Computed values

We ran transition-state theory on r2SCAN-D4//ωB97M-V on the gas-phase reaction MoO2I2 + H2 → MoO2HI + HI (remark: not checked against measurements) and found that its log10(k′/s⁻¹), with k′ the pseudo-first-order rate constant at 100 Pa co-reactant and 200 °C is -11.6, its log10(k′/s⁻¹), with k′ the pseudo-first-order rate constant at 100 Pa co-reactant and 300 °C is -8.8 and its log10(k′/s⁻¹), with k′ the pseudo-first-order rate constant at 100 Pa co-reactant and 400 °C is -6.8.
We ran transition-state theory on ωB97M(2)//PBE0-D3(BJ) on the gas-phase reaction As(OiPr)3 + NH3 → As(NH2)(OiPr)2 + iPrOH (remark: not checked against measurements; the barrier from the reactants' complex may be much higher) and found that its log10(k′/s⁻¹), with k′ the pseudo-first-order rate constant at 100 Pa co-reactant and 200 °C is -10.1, its log10(k′/s⁻¹), with k′ the pseudo-first-order rate constant at 100 Pa co-reactant and 300 °C is -8.0 and its log10(k′/s⁻¹), with k′ the pseudo-first-order rate constant at 100 Pa co-reactant and 400 °C is -6.5.
When the gas-phase reaction ReO3Me + H2O → ReO3(OH) + CH4 is calculated with transition-state theory on r2SCAN-D4//PBE0-D3(BJ) (remark: not checked against measurements; the barrier from the reactants' complex may be much higher), the log10(k′/s⁻¹), with k′ the pseudo-first-order rate constant at 100 Pa co-reactant and 200 °C is -11.2, the log10(k′/s⁻¹), with k′ the pseudo-first-order rate constant at 100 Pa co-reactant and 300 °C is -8.8 and the log10(k′/s⁻¹), with k′ the pseudo-first-order rate constant at 100 Pa co-reactant and 400 °C is -7.1.
When the gas-phase reaction Rh(Me-amd)(CO)2 + H2 → RhH(CO)2 + HMe-amd (Me-amd: N,N'-dimethylacetamidinato) is calculated with transition-state theory on PBE0-D3(BJ) (remark: not checked against measurements; the saddle lies below the separated products; a lower saddle may have been missed; oxidative addition wasn't searched), the log10(k′/s⁻¹), with k′ the pseudo-first-order rate constant at 100 Pa co-reactant and 200 °C is -4.1, the log10(k′/s⁻¹), with k′ the pseudo-first-order rate constant at 100 Pa co-reactant and 300 °C is -2.8 and the log10(k′/s⁻¹), with k′ the pseudo-first-order rate constant at 100 Pa co-reactant and 400 °C is -1.8.
We ran transition-state theory on ωB97M-V//PBE0-D3(BJ) on the gas-phase reaction MoO2(Me-amd)2 + NH3 → MoO2(NH2)(Me-amd) + HMe-amd (Me-amd: N,N'-dimethylacetamidinato) (remark: not checked against measurements; the saddle lies below the separated products; the barrier from the reactants' complex may be much higher) and found that its log10(k′/s⁻¹), with k′ the pseudo-first-order rate constant at 100 Pa co-reactant and 200 °C is -2.0, its log10(k′/s⁻¹), with k′ the pseudo-first-order rate constant at 100 Pa co-reactant and 300 °C is -1.5 and its log10(k′/s⁻¹), with k′ the pseudo-first-order rate constant at 100 Pa co-reactant and 400 °C is -1.0.
We ran transition-state theory on r2SCAN-D4//PBE0-D3(BJ) on the gas-phase reaction ZrCp2Me2 + NH3 → ZrCpMe2(NH2) + CpH (remark: not checked against measurements; the barrier from the reactants' complex may be much higher) and found that its log10(k′/s⁻¹), with k′ the pseudo-first-order rate constant at 100 Pa co-reactant and 200 °C is -12.0, its log10(k′/s⁻¹), with k′ the pseudo-first-order rate constant at 100 Pa co-reactant and 300 °C is -9.4 and its log10(k′/s⁻¹), with k′ the pseudo-first-order rate constant at 100 Pa co-reactant and 400 °C is -7.6.
When the gas-phase reaction Al(OMe)3 + H2S → Al(OMe)2(SH) + MeOH is calculated with transition-state theory on ωB97M(2)//PBE0-D3(BJ) (remark: not checked against measurements; the saddle lies below the separated products; the reactants first form a complex; the barrier from the reactants' complex may be much higher), the log10(k′/s⁻¹), with k′ the pseudo-first-order rate constant at 100 Pa co-reactant and 200 °C is 4.0, the log10(k′/s⁻¹), with k′ the pseudo-first-order rate constant at 100 Pa co-reactant and 300 °C is 3.8 and the log10(k′/s⁻¹), with k′ the pseudo-first-order rate constant at 100 Pa co-reactant and 400 °C is 3.6.
We ran transition-state theory on r2SCAN-D4//PBE0-D3(BJ) on the gas-phase reaction Pt(MeCp)Me3 + NH3 → Pt(MeCp)Me2(NH2) + CH4 (remark: not checked against measurements; the barrier from the reactants' complex may be much higher) and found that its log10(k′/s⁻¹), with k′ the pseudo-first-order rate constant at 100 Pa co-reactant and 200 °C is -16.6, its log10(k′/s⁻¹), with k′ the pseudo-first-order rate constant at 100 Pa co-reactant and 300 °C is -13.3 and its log10(k′/s⁻¹), with k′ the pseudo-first-order rate constant at 100 Pa co-reactant and 400 °C is -10.9.
When the gas-phase reaction TiBr4 + HF → TiFBr3 + HBr is calculated with transition-state theory on ωB97M(2)//PBE0-D3(BJ) (remark: not checked against measurements; the barrier from the reactants' complex may be much higher), the log10(k′/s⁻¹), with k′ the pseudo-first-order rate constant at 100 Pa co-reactant and 200 °C is -1.5, the log10(k′/s⁻¹), with k′ the pseudo-first-order rate constant at 100 Pa co-reactant and 300 °C is -0.6 and the log10(k′/s⁻¹), with k′ the pseudo-first-order rate constant at 100 Pa co-reactant and 400 °C is 0.1.
We ran transition-state theory on ωB97M-V//PBE0-D3(BJ) on the gas-phase reaction SeCl2 + H2O → SeCl(OH) + HCl (remark: not checked against measurements; the barrier from the reactants' complex may be much higher) and found that its log10(k′/s⁻¹), with k′ the pseudo-first-order rate constant at 100 Pa co-reactant and 200 °C is -7.1, its log10(k′/s⁻¹), with k′ the pseudo-first-order rate constant at 100 Pa co-reactant and 300 °C is -5.4 and its log10(k′/s⁻¹), with k′ the pseudo-first-order rate constant at 100 Pa co-reactant and 400 °C is -4.3.
When the gas-phase reaction HfBr4 + NH3 → HfBr3(NH2) + HBr is calculated with transition-state theory on r2SCAN-D4//PBE0-D3(BJ) (remark: not checked against measurements; the saddle lies below the separated products; the barrier from the reactants' complex may be much higher), the log10(k′/s⁻¹), with k′ the pseudo-first-order rate constant at 100 Pa co-reactant and 200 °C is -3.9, the log10(k′/s⁻¹), with k′ the pseudo-first-order rate constant at 100 Pa co-reactant and 300 °C is -2.6 and the log10(k′/s⁻¹), with k′ the pseudo-first-order rate constant at 100 Pa co-reactant and 400 °C is -1.7.
We ran transition-state theory on ωB97M(2)//PBE0-D3(BJ) on the gas-phase reaction SbF3 + NH3 → SbF2(NH2) + HF (remark: not checked against measurements; the saddle lies below the separated products; the barrier from the reactants' complex may be much higher) and found that its log10(k′/s⁻¹), with k′ the pseudo-first-order rate constant at 100 Pa co-reactant and 200 °C is -1.3, its log10(k′/s⁻¹), with k′ the pseudo-first-order rate constant at 100 Pa co-reactant and 300 °C is -0.6 and its log10(k′/s⁻¹), with k′ the pseudo-first-order rate constant at 100 Pa co-reactant and 400 °C is -0.1.
We ran transition-state theory on ωB97M(2)//PBE0-D3(BJ) on the gas-phase reaction Mg(EtCp)2 + HF → Mg(EtCp)F + EtCpH (remark: not checked against measurements; the reactants first form a complex; the barrier from the reactants' complex may be much higher) and found that its log10(k′/s⁻¹), with k′ the pseudo-first-order rate constant at 100 Pa co-reactant and 200 °C is 5.5, its log10(k′/s⁻¹), with k′ the pseudo-first-order rate constant at 100 Pa co-reactant and 300 °C is 5.1 and its log10(k′/s⁻¹), with k′ the pseudo-first-order rate constant at 100 Pa co-reactant and 400 °C is 4.8.
We ran transition-state theory on ωB97M(2)//PBE0-D3(BJ) on the gas-phase reaction Rh(Me-amd)3 + H2 → RhH(Me-amd)2 + HMe-amd (Me-amd: N,N'-dimethylacetamidinato) (remark: not checked against measurements; oxidative addition wasn't searched) and found that its log10(k′/s⁻¹), with k′ the pseudo-first-order rate constant at 100 Pa co-reactant and 200 °C is -7.1, its log10(k′/s⁻¹), with k′ the pseudo-first-order rate constant at 100 Pa co-reactant and 300 °C is -5.1 and its log10(k′/s⁻¹), with k′ the pseudo-first-order rate constant at 100 Pa co-reactant and 400 °C is -3.7.
We ran transition-state theory on PBE0-D3(BJ) on the gas-phase reaction AlCp3 + H2O → AlCp2(OH) + CpH (remark: not checked against measurements; the reactants first form a complex; the barrier from the reactants' complex may be much higher) and found that its log10(k′/s⁻¹), with k′ the pseudo-first-order rate constant at 100 Pa co-reactant and 200 °C is 4.8, its log10(k′/s⁻¹), with k′ the pseudo-first-order rate constant at 100 Pa co-reactant and 300 °C is 4.2 and its log10(k′/s⁻¹), with k′ the pseudo-first-order rate constant at 100 Pa co-reactant and 400 °C is 3.8.
We ran transition-state theory on ωB97M(2)//PBE0-D3(BJ) on the gas-phase reaction TiCp2Cl2 + NH3 → TiCpCl2(NH2) + CpH (remark: not checked against measurements; the barrier from the reactants' complex may be much higher) and found that its log10(k′/s⁻¹), with k′ the pseudo-first-order rate constant at 100 Pa co-reactant and 200 °C is -13.3, its log10(k′/s⁻¹), with k′ the pseudo-first-order rate constant at 100 Pa co-reactant and 300 °C is -10.4 and its log10(k′/s⁻¹), with k′ the pseudo-first-order rate constant at 100 Pa co-reactant and 400 °C is -8.4.
When the gas-phase reaction Nb(NEt2)5 + H2O → Nb(NEt2)4(OH) + HNEt2 is calculated with transition-state theory on ωB97M-V//PBE0-D3(BJ) (remark: not checked against measurements; the barrier from the reactants' complex may be much higher), the log10(k′/s⁻¹), with k′ the pseudo-first-order rate constant at 100 Pa co-reactant and 200 °C is 0.6, the log10(k′/s⁻¹), with k′ the pseudo-first-order rate constant at 100 Pa co-reactant and 300 °C is 0.8 and the log10(k′/s⁻¹), with k′ the pseudo-first-order rate constant at 100 Pa co-reactant and 400 °C is 1.0.
We ran transition-state theory on PBE0-D3(BJ) on the gas-phase reaction WF5 + SiH4 → WHF4 + SiH3F (remark: not checked against measurements) and found that its log10(k′/s⁻¹), with k′ the pseudo-first-order rate constant at 100 Pa co-reactant and 200 °C is -1.7, its log10(k′/s⁻¹), with k′ the pseudo-first-order rate constant at 100 Pa co-reactant and 300 °C is -1.0 and its log10(k′/s⁻¹), with k′ the pseudo-first-order rate constant at 100 Pa co-reactant and 400 °C is -0.5.
When the gas-phase reaction SbEt3 + NH3 → SbEt2(NH2) + C2H6 is calculated with transition-state theory on PBE0-D3(BJ) (remark: not checked against measurements; the barrier from the reactants' complex may be much higher), the log10(k′/s⁻¹), with k′ the pseudo-first-order rate constant at 100 Pa co-reactant and 200 °C is -18.2, the log10(k′/s⁻¹), with k′ the pseudo-first-order rate constant at 100 Pa co-reactant and 300 °C is -14.5 and the log10(k′/s⁻¹), with k′ the pseudo-first-order rate constant at 100 Pa co-reactant and 400 °C is -11.9.
When the gas-phase reaction SiI4 + H2S → SiI3(SH) + HI is calculated with transition-state theory on ωB97M(2)//PBE0-D3(BJ) (remark: not checked against measurements; the barrier from the reactants' complex may be much higher), the log10(k′/s⁻¹), with k′ the pseudo-first-order rate constant at 100 Pa co-reactant and 200 °C is -12.7, the log10(k′/s⁻¹), with k′ the pseudo-first-order rate constant at 100 Pa co-reactant and 300 °C is -9.9 and the log10(k′/s⁻¹), with k′ the pseudo-first-order rate constant at 100 Pa co-reactant and 400 °C is -8.0.
When the gas-phase reaction In(NEtMe)3 + NH3 → In(NH2)(NEtMe)2 + HNEtMe is calculated with transition-state theory on ωB97M-V//PBE0-D3(BJ) (remark: not checked against measurements; the saddle lies below the separated products; the reactants first form a complex; the barrier from the reactants' complex may be much higher), the log10(k′/s⁻¹), with k′ the pseudo-first-order rate constant at 100 Pa co-reactant and 200 °C is 4.8, the log10(k′/s⁻¹), with k′ the pseudo-first-order rate constant at 100 Pa co-reactant and 300 °C is 4.3 and the log10(k′/s⁻¹), with k′ the pseudo-first-order rate constant at 100 Pa co-reactant and 400 °C is 3.9.
When the gas-phase reaction Si2Cl6 + H2O → SiCl3(OH) + SiHCl3 is calculated with transition-state theory on r2SCAN-D4//PBE0-D3(BJ) (remark: not checked against measurements; the barrier from the reactants' complex may be much higher), the log10(k′/s⁻¹), with k′ the pseudo-first-order rate constant at 100 Pa co-reactant and 200 °C is -12.3, the log10(k′/s⁻¹), with k′ the pseudo-first-order rate constant at 100 Pa co-reactant and 300 °C is -9.6 and the log10(k′/s⁻¹), with k′ the pseudo-first-order rate constant at 100 Pa co-reactant and 400 °C is -7.7.
We ran transition-state theory on r2SCAN-D4//PBE0-D3(BJ) on the gas-phase reaction TiMe4 + H2S → TiMe3(SH) + CH4 (remark: not checked against measurements; the barrier from the reactants' complex may be much higher) and found that its log10(k′/s⁻¹), with k′ the pseudo-first-order rate constant at 100 Pa co-reactant and 200 °C is -0.4, its log10(k′/s⁻¹), with k′ the pseudo-first-order rate constant at 100 Pa co-reactant and 300 °C is 0.3 and its log10(k′/s⁻¹), with k′ the pseudo-first-order rate constant at 100 Pa co-reactant and 400 °C is 0.7.
When the gas-phase reaction GeI4 + HF → GeFI3 + HI is calculated with transition-state theory on ωB97M(2)//PBE0-D3(BJ) (remark: not checked against measurements; the barrier from the reactants' complex may be much higher), the log10(k′/s⁻¹), with k′ the pseudo-first-order rate constant at 100 Pa co-reactant and 200 °C is -11.1, the log10(k′/s⁻¹), with k′ the pseudo-first-order rate constant at 100 Pa co-reactant and 300 °C is -8.6 and the log10(k′/s⁻¹), with k′ the pseudo-first-order rate constant at 100 Pa co-reactant and 400 °C is -6.8.
When the gas-phase reaction In(OEt)3 + H2O → In(OH)(OEt)2 + EtOH is calculated with transition-state theory on PBE0-D3(BJ) (remark: not checked against measurements; the saddle lies below the separated products; the reactants first form a complex; the barrier from the reactants' complex may be much higher), the log10(k′/s⁻¹), with k′ the pseudo-first-order rate constant at 100 Pa co-reactant and 400 °C is 6.2.
We ran transition-state theory on CCSD(T)//PBE0-D3(BJ) on the gas-phase reaction Si(OEt)4 + H2O → Si(OH)(OEt)3 + EtOH (remark: not checked against measurements; the barrier from the reactants' complex may be much higher) and found that its log10(k′/s⁻¹), with k′ the pseudo-first-order rate constant at 100 Pa co-reactant and 200 °C is -8.7, its log10(k′/s⁻¹), with k′ the pseudo-first-order rate constant at 100 Pa co-reactant and 300 °C is -6.9 and its log10(k′/s⁻¹), with k′ the pseudo-first-order rate constant at 100 Pa co-reactant and 400 °C is -5.6.
We ran transition-state theory on r2SCAN-D4//PBE0-D3(BJ) on the gas-phase reaction Nb(NtBu)(NEt2)3 + H2O → Nb(NtBu)(NEt2)2(OH) + HNEt2 (remark: not checked against measurements; the reactants first form a complex; the barrier from the reactants' complex may be much higher) and found that its log10(k′/s⁻¹), with k′ the pseudo-first-order rate constant at 100 Pa co-reactant and 200 °C is 2.7, its log10(k′/s⁻¹), with k′ the pseudo-first-order rate constant at 100 Pa co-reactant and 300 °C is 2.5 and its log10(k′/s⁻¹), with k′ the pseudo-first-order rate constant at 100 Pa co-reactant and 400 °C is 2.3.
When the gas-phase reaction MoCpEt(CO)3 + NH3 → MoCp(NH2)(CO)3 + C2H6 is calculated with transition-state theory on r2SCAN-D4//PBE0-D3(BJ) (remark: not checked against measurements; the barrier from the reactants' complex may be much higher), the log10(k′/s⁻¹), with k′ the pseudo-first-order rate constant at 100 Pa co-reactant and 200 °C is -20.0, the log10(k′/s⁻¹), with k′ the pseudo-first-order rate constant at 100 Pa co-reactant and 300 °C is -15.9 and the log10(k′/s⁻¹), with k′ the pseudo-first-order rate constant at 100 Pa co-reactant and 400 °C is -13.1.
When the gas-phase reaction In(OMe)3 + H2O → In(OH)(OMe)2 + MeOH is calculated with transition-state theory on ωB97M(2)//PBE0-D3(BJ) (remark: not checked against measurements; the saddle lies below the separated products; the reactants first form a complex; the barrier from the reactants' complex may be much higher), the log10(k′/s⁻¹), with k′ the pseudo-first-order rate constant at 100 Pa co-reactant and 400 °C is 6.4.
When the gas-phase reaction P(NMe2)3 + NH3 → P(NH2)(NMe2)2 + HNMe2 is calculated with transition-state theory on ωB97M(2)//PBE0-D3(BJ) (remark: not checked against measurements; the barrier from the reactants' complex may be much higher), the log10(k′/s⁻¹), with k′ the pseudo-first-order rate constant at 100 Pa co-reactant and 200 °C is -19.3, the log10(k′/s⁻¹), with k′ the pseudo-first-order rate constant at 100 Pa co-reactant and 300 °C is -15.6 and the log10(k′/s⁻¹), with k′ the pseudo-first-order rate constant at 100 Pa co-reactant and 400 °C is -12.9.
We ran transition-state theory on PBE0-D3(BJ)//ωB97M-V on the gas-phase reaction WBr4 + H2 → WHBr3 + HBr (remark: not checked against measurements; the saddle lies below the separated products; oxidative addition wasn't searched) and found that its log10(k′/s⁻¹), with k′ the pseudo-first-order rate constant at 100 Pa co-reactant and 200 °C is -6.3, its log10(k′/s⁻¹), with k′ the pseudo-first-order rate constant at 100 Pa co-reactant and 300 °C is -4.3 and its log10(k′/s⁻¹), with k′ the pseudo-first-order rate constant at 100 Pa co-reactant and 400 °C is -2.9.
When the gas-phase reaction SiH2Cl2 + HF → SiHFCl2 + H2 is calculated with transition-state theory on ωB97M(2)//PBE0-D3(BJ) (remark: not checked against measurements; the barrier from the reactants' complex may be much higher), the log10(k′/s⁻¹), with k′ the pseudo-first-order rate constant at 100 Pa co-reactant and 200 °C is -11.2, the log10(k′/s⁻¹), with k′ the pseudo-first-order rate constant at 100 Pa co-reactant and 300 °C is -8.7 and the log10(k′/s⁻¹), with k′ the pseudo-first-order rate constant at 100 Pa co-reactant and 400 °C is -6.9.